Computed values

crystal & symmetry & case & method & result \\
\hline
orthorhombic AlB$_3$N$_3$P & Pmm2 & external pressure of 1.5 GPa & PBE+D3(BJ) & average electron effective mass 0.43 m0 \\
trigonal HfZrVTe$_6$ (hafnium zirconium vanadium telluride) & P3m1 & ε_[1$\bar{1}$00] = +3%, uniaxial & LDA & density of states N(E) averaged over approximately E$_F$ ± 0.2 eV 0.515 states/eV per atom; DOS spin polarization near E$_F$ 38.05 %; maximum local spin moment 1.242 μ_B \\